Q: What does HSE06 give for LaBiO3 (R3c, rhombohedral)?
A: The computed least direct gap is 4.50 eV, the computed band gap with spin-orbit coupling is 3.91 eV and the computed least direct gap with spin-orbit coupling is 3.99 eV.

Q: What does r2SCAN give for Ca3ScHf2As6 (C2/m, monoclinic)?
A: The volume is 22.9 Å³/atom.

Task: estimate the r2SCAN result for BaLaAg4 (Pmmm, orthorhombic).
Answer: interband ε2 (3 eV) 5.6 and interband ε2 (5 eV) 5.1

Task: estimate the r2SCAN result for NbVWMo (F-43m, cubic).
Answer: plasma frequency 7.62 eV, rms Fermi velocity 6.96 ×10⁵ m/s and resistivity times mean free path 6.54 ×10⁻¹⁶ Ω m²

Q: What does r2SCAN give for Mg2Pt2In (Immm)?
A: The colour CIELAB (L*) is 75, the colour CIELAB (a*) is 3, the colour CIELAB (b*) is 7 and the colour CIELAB (C*) is 8.

Q: What does r²SCAN+U give for Li3MnV(P2O7)2 (P1, triclinic)?
A: The energy above hull is 13 meV/atom and the density is 2.90 g/cm³.

Task: estimate the r2SCAN result for CuNb3O8 (P21/c, monoclinic).
Answer: hole mass (along a) 5.4 m_e and hole mass (along b) 8.2 m_e

Task: estimate the r2SCAN result for Rb4Hg2O (C2/m, monoclinic).
Answer: mean Bader charge (Rb) 0.69 e, mean Bader charge (Hg) -0.64 e and mean Bader charge (O) -1.50 e

Q: What does r2SCAN give for Sr2Ge3O8 (P21/c, monoclinic)?
A: The electron density of states mass is 0.46 m_e, the effective density of conduction states at 300 K is 7.8e+18 per cm³, the distance to the next conduction band is 0.69 eV, the hole mass is 26 m_e, the hole density of states mass is 16 m_e and the effective density of valence states at 300 K is 1.6e+21 per cm³.

Task: estimate the r2SCAN result for La2Au6Si3 (P-62m, hexagonal).
Answer: formation energy -0.64 eV/atom

Task: estimate the HSE06 result for NiPdAlF6 (C2/c, monoclinic).
Answer: computed band gap 3.39 eV

Q: What does r2SCAN give for YbYAl6(BO3)8 (R32)?
A: The magnetisation is 0.033 T.

Task: estimate the r²SCAN+rVV10 shifted to the HSE06 gap result for ordered Cs1.5K0.5AuBi (Pm, monoclinic).
Answer: computed onset above band gap 0.29 eV, onset of direct absorption at 10 per μm 2.02 eV, direct absorption at 589 nm 16 per μm and efficiency of an ideal solar cell 0.5 μm thick by direct absorption 24.6 %

Q: What does r2SCAN give for Ni2PtZn (I-4m2)?
A: The reflectance (450 nm) is 62 %, the reflectance (550 nm) is 66 %, the reflectance (633 nm) is 67 % and the reflectance (650 nm) is 67 %.

Task: estimate the r²SCAN shifted to the HSE06 gap result for Rb2PuO2F4 (C2/m).
Answer: refractive index at long wavelengths 1.60, electronic permittivity 2.55, refractive index at 589 nm 1.61, birefringence at long wavelengths 0.210, birefringence at 589 nm 0.219 and Abbe number 55

Task: estimate the r2SCAN result for V2Rh6Pt (C2/m, monoclinic).
Answer: resistivity times mean free path along worst axis 13.3 ×10⁻¹⁶ Ω m²

Q: What does r2SCAN give for ZrRhAu2 (I-4m2, tetragonal)?
A: The volume is 17.0 Å³/atom.

Q: What does r2SCAN give for Al11S16 (P-4m2)?
A: The colour CIELAB (L*) is 46, the colour CIELAB (a*) is -1, the colour CIELAB (b*) is -6 and the colour CIELAB (C*) is 6.

Task: estimate the r2SCAN result for Ba3Ag (Immm).
Answer: plasma frequency 2.29 eV, rms Fermi velocity 3.44 ×10⁵ m/s, resistivity times mean free path 34.5 ×10⁻¹⁶ Ω m², lowest plasma frequency 1.63 eV, highest plasma frequency 2.60 eV and resistivity times mean free path along best axis 27.2 ×10⁻¹⁶ Ω m²

Q: What does r2SCAN give for Cr3Al8 (C2/m, monoclinic)?
A: The shear modulus is 81.3 GPa, the Young's modulus is 191 GPa, the Poisson ratio is 0.17, the density is 3.79 g/cm³, the hydrostatic bulk modulus is 97.6 GPa and the universal anisotropy index is 0.39.

Task: estimate the r²SCAN+rVV10 result for Cs3Pb2I3Br4 (Immm).
Answer: mean electron effective mass 0.23 m_e

Q: What does r²SCAN+U+rVV10 give for RbK2MnBr6 (P21/c, monoclinic)?
A: The quadrupole coupling size (K) is 1.46 MHz, the highest NQR line (K) is 0.819 MHz, the field gradient Vzz (Mn) is -2.89 ×10²¹ V/m², the field gradient's asymmetry (Mn) is 0.38, the quadrupole coupling size (Mn) is 23.0 MHz and the highest NQR line (Mn) is 6.73 MHz.

Task: estimate the r²SCAN+U result for CoMn2Fe3(PO4)6 (P1, triclinic).
Answer: electron density of states mass 6.2 m_e, effective density of conduction states at 300 K 3.9e+20 per cm³, distance to the next conduction band of its spin 0.48 eV, distance to the conduction bottom of the other spin 0.04 eV, hole mass 4.9 m_e and hole density of states mass 4.5 m_e

Task: estimate the r²SCAN+rVV10 result for C19H18ClNO (P-1, triclinic).
Answer: electrons per atom (filled shells, N 2p) 3.4, band centre from the valence band top (filled shells, N 2p) -7.11 eV, electrons per atom (filled shells, Cl 3p) 5.7 and band centre from the valence band top (filled shells, Cl 3p) -0.73 eV

Q: What does r2SCAN give for tricopper silicide (Pmm2, orthorhombic)?
A: The states at the Fermi level per eV per atom of its element (Cu 3d) is 0.088 and the states at the Fermi level per eV per atom of its element (Si 3p) is 0.28.

Task: estimate the r²SCAN+rVV10 result for C32H22Cd2N6O14 (P-1, triclinic).
Answer: mean Bader charge (Cd) 1.41 e, mean Bader charge (C) 0.43 e, mean Bader charge (O) -1.03 e, mean Bader charge (N) -0.75 e and mean Bader charge (H) 0.11 e

Task: estimate the r2SCAN result for Sr2Au3Ga4Ge (P-4m2, tetragonal).
Answer: width of hyperbolic range 0.00 eV and mean interband ε2 from 800 to 2500 nm 46

Task: estimate the r2SCAN result for HoZnAsO (P4/nmm, tetragonal).
Answer: field gradient Vzz (Zn) -0.85 ×10²¹ V/m², field gradient's asymmetry (Zn) 0.00, quadrupole coupling size (Zn) 2.52 MHz, highest NQR line (Zn) 0.756 MHz, field gradient Vzz (As) 2.52 ×10²¹ V/m² and field gradient's asymmetry (As) 0.00

Q: What does r2SCAN give for Sr2PtGa3 (P-6m2, hexagonal)?
A: The resistivity times mean free path along worst axis is 35.7 ×10⁻¹⁶ Ω m².

Task: estimate the r2SCAN result for MnPd3Cu3 (P63/m).
Answer: plasma frequency 4.06 eV, rms Fermi velocity 5.44 ×10⁵ m/s, resistivity times mean free path 17.7 ×10⁻¹⁶ Ω m², lowest plasma frequency 4.03 eV, highest plasma frequency 4.12 eV and resistivity times mean free path along best axis 17.4 ×10⁻¹⁶ Ω m²

Task: estimate the r2SCAN result for Zr3C2 (P-3m1, trigonal).
Answer: volume 15.8 Å³/atom

Q: What does r2SCAN give for Sc2CO (C2/c, monoclinic)?
A: The plasma frequency is 0.74 eV, the rms Fermi velocity is 3.16 ×10⁵ m/s, the resistivity times mean free path is 303 ×10⁻¹⁶ Ω m², the lowest plasma frequency is 0.65 eV, the highest plasma frequency is 0.86 eV and the resistivity times mean free path along best axis is 234 ×10⁻¹⁶ Ω m².